| formula | system | theory | remark | ε∞,aa | ε∞ along b | clamped-ion dielectric constant in the c direction |
|---|---|---|---|---|---|---|
| TiO2 (anatase, 8 f.u.) with 2 of the Ti sites occupied by Sc and 1 of the O sites vacant | lowest in energy of the arrangements tried, cell shape and volume relaxed, space group P1, parent anatase cell axes with a ≤ b | LDA | the same calculation in PBEsol on the r2SCAN+rVV10 structure missed its lab check; the anatase cell is probably only metastable; the anatase cell is partly reconstructed | 5.63 | 5.44 | 5.65 |
| rutile TiO2 with 4 Zr for Ti in 8 formula units | one quasi-random cell, stress-free, space group Cm, the ideal rutile cell's axes a ≤ b | LDA | the same calculation in PBEsol on the r2SCAN+rVV10 structure missed its lab check | 5.96 | 5.96 | 6.88 |
| anatase TiO2 with 1 Zr for Ti in 8 formula units | (101) film at +2% biaxial strain, space group P1, the ideal anatase cell's axes | PBEsol on r²SCAN+rVV10 geometries | this method missed its lab check | 6.68 | 6.30 | 5.93 |
| rs-MgO (16-f.u. supercell, 2 Mg replaced with Ba) | one quasi-random cell, stress-free, space group Fmm2, pseudocubic axes a ≤ b ≤ c | GGA-PBEsol | the same calculation in PBEsol on the r2SCAN+rVV10 structure missed its lab check; the rock-salt cell is partly reconstructed | 3.55 | 3.62 | 3.62 |
| anatase TiO2 | (100) film at -1% biaxial strain, space group Imma, the ideal anatase cell's axes | PBEsol on r²SCAN+rVV10 geometries | this method missed its lab check | 6.77 | 6.98 | 6.26 |
| Ruddlesden-Popper Sr3Ti2O7 with 2 K for Sr and 2 Ta for Ti in 2 formula units | lowest arrangement found, stress-free, space group C2, the ideal Ruddlesden-Popper cell's axes a ≤ b | GGA-PBEsol | the same calculation in PBEsol on the r2SCAN+rVV10 structure missed its lab check | 4.90 | 4.90 | 4.47 |
| TiO2 (anatase, 8 f.u.) with 2 of the Ti sites occupied by Al and 1 of the O sites vacant | lowest arrangement found, (101) film at +2% biaxial strain, space group P-1, the ideal anatase cell's axes | LDA | the same calculation in PBEsol on the r2SCAN+rVV10 structure missed its lab check; for one orientation of the dopants | 5.66 | 5.58 | 5.60 |
| coherent rutile TiO2/HfO2 multilayer with periodic (001) stacking | 1 and 3 cation planes in turn, stress-free, space group Cmmm, the ideal rutile cell's axes a ≤ b | GGA-PBEsol | the same calculation in PBEsol on the r2SCAN+rVV10 structure missed its lab check | 5.18 | 5.18 | 5.86 |
| anatase TiO2 with 3 Ga for Ti and 1 interstitial Ga in 16 formula units | lowest arrangement found, stress-free, space group P1, the ideal anatase cell's axes a ≤ b | LDA | the same calculation in PBEsol on the r2SCAN+rVV10 structure missed its lab check | 6.12 | 6.17 | 5.72 |
| Ruddlesden-Popper Sr4Zr3O10 | stress-free, space group P21/c, the ideal Ruddlesden-Popper cell's axes a ≤ b | LDA | the same calculation in PBEsol on the r2SCAN+rVV10 structure missed its lab check; the Ruddlesden-Popper cell can't hold tilts that may lower it | 4.46 | 4.46 | 4.41 |
| Al-doped rutile TiO2 with 2 Al replacing Ti and 1 O vacancy per 16 formula units | lowest arrangement found, (100) film at 0% biaxial strain, space group Cm, the ideal rutile cell's axes | GGA-PBEsol | the same calculation in PBEsol on the r2SCAN+rVV10 structure missed its lab check; functionals give different space groups | 6.16 | 6.16 | 7.55 |
| Ruddlesden–Popper (RP) compound Ba2ZrO4 | P42/ncm, zero stress, ideal RP cell axes, a ≤ b | LDA | the same calculation in PBEsol on the r2SCAN+rVV10 structure missed its lab check; functionals give different space groups | 4.52 | 4.52 | 4.66 |
| coherent rutile TiO2/ZrO2 multilayer with periodic (110) stacking | repeated bilayers of 3 and 1 cation planes, free of stress, Pm symmetry, axes follow the ideal rutile cell, labeled so that a ≤ b | PBEsol on r²SCAN+rVV10 geometries | this method missed its lab check; the rutile cell can't hold a distortion that may lower it; functionals give different space groups | 6.13 | 6.13 | 7.40 |
| perovskite SrTiO3 with 1 Mg and 2 Ta both substituting for Ti per 8 formula units | stress-free P4 cell, most stable ordering found, pseudocubic frame with a ≤ b ≤ c | LDA | the same calculation in PBEsol on the r2SCAN+rVV10 structure missed its lab check | 5.60 | 5.60 | 5.50 |
| coherent rutile TiO2/HfO2 multilayer with periodic (001) stacking | 3 and 1 cation planes in turn, stress-free, space group Imma, the ideal rutile cell's axes a ≤ b | LDA | the same calculation in PBEsol on the r2SCAN+rVV10 structure missed its lab check | 6.38 | 6.38 | 7.46 |
| perovskite BaTiO3 with 2 Ti replaced by Hf in a supercell of 8 formula units | monoclinic Cm, one special quasirandom structure, stress-free, pseudocubic axes a ≤ b ≤ c | LDA | the same calculation in PBEsol on the r2SCAN+rVV10 structure missed its lab check | 5.72 | 5.72 | 5.43 |
| perovskite SrTiO3 with 2 Gd for Sr and 1 Sr vacancy in 8 formula units | lowest arrangement found, stress-free, space group Pmm2, pseudocubic axes a ≤ b ≤ c | LDA | the same calculation in PBEsol on the r2SCAN+rVV10 structure missed its lab check | 6.19 | 6.21 | 5.39 |
| perovskite CaTiO3 with 1 Ti replaced by Hf in a supercell of 8 formula units | stress-free, space group P1, pseudocubic axes a ≤ b ≤ c | LDA | the same calculation in PBEsol on the r2SCAN+rVV10 structure missed its lab check | 5.99 | 6.03 | 5.99 |
| periodic (110) heterostructure of alternating B1-phase SrO and BaO layers | repeat unit of 1 then 1 cation planes, zero applied stress, space group P4mm, axes a ≤ b of the pseudocubic cell | LDA | the same calculation in PBEsol on the r2SCAN+rVV10 structure missed its lab check | 4.17 | 4.17 | 4.12 |
| Sc-substituted rutile TiO2 with interstitial lithium (8-f.u. supercell, 2 Sc_Ti, 2 Li_i) | most stable of the configurations tested, unstressed C2 structure, axes as in ideal rutile with a ≤ b | LDA | the same calculation in PBEsol on the r2SCAN+rVV10 structure missed its lab check | 5.79 | 5.95 | 6.75 |
| anatase TiO2 with 1 In for Ti and 1 Sb for Ti in 8 formula units | lowest arrangement found, stress-free, space group P1, the ideal anatase cell's axes a ≤ b | LDA | the same calculation in PBEsol on the r2SCAN+rVV10 structure missed its lab check | 6.04 | 5.84 | 5.59 |
| TiO2 (anatase, 16 f.u.) with 1 of the Ti sites occupied by Pb and 1 of the O sites vacant | most favorable arrangement found, cell and ions relaxed, space group Pm, axes referred to ideal anatase, a ≤ b | GGA-PBEsol | the same calculation in PBEsol on the r2SCAN+rVV10 structure missed its lab check | 6.57 | 6.77 | 6.19 |
| anatase TiO2 supercell of 8 formula units containing 2 N substituted for O and 1 O vacancy | stress-free C2/m cell, most stable atomic arrangement found, axes from the ideal anatase unit cell (a ≤ b) | GGA-PBEsol | the same calculation in PBEsol on the r2SCAN+rVV10 structure missed its lab check | 6.33 | 6.39 | 6.35 |
| rutile TiO2 with 1 La for Ti and 1 interstitial H in 16 formula units | lowest arrangement found, stress-free, space group P1, the ideal rutile cell's axes a ≤ b | GGA-PBEsol | the same calculation in PBEsol on the r2SCAN+rVV10 structure missed its lab check; the rutile cell is partly reconstructed; the rutile cell can't hold a distortion that may lower it | 6.76 | 6.75 | 7.86 |